cubic perovskite strontium titanium oxide, ε_biax = -1% in the (001) plane / HSE06 / calculated VBM–CBM gap: 3.34 eV; vs measured: unstrained SrTiO3 (Pm-3m): band gap = 3.2 eV (bulk)